crystal & symmetry & case & functional & ⟨d(P–O)⟩ over 2 O neighbors of the defect P [angstrom] \\
\hline
ZrSiO4 & I41/amd & P on Si's site next to a vacancy of Zr, charge -3, C2v symmetry & PBEsol at r²SCAN's lattice & 1.509 \\